crystal & method & remark & result \\
\hline
gas-phase reaction [GaCl2(OtBu)]2 → 2 GaCl2(OtBu) & r2SCAN-D4//PBE0-D3(BJ) & not checked against measurements & dissociation enthalpy at 298 K 241.1 kJ/mol \\
dissociation of adsorbed Al(CH$_3$)$_2$F into adsorbed Al(CH$_3$)$_2$ and F on W(110) & harmonic transition-state theory on r2SCAN+rVV10//rev-vdW-DF2 & the same calculation in rev-vdW-DF2 missed its lab check on barriers & log10 of the backward rate constant in s⁻¹ (300 °C, per site at unit coverages) 11.0; log10 of the reaction probability per collision from the gas (300 °C) 0.0 \\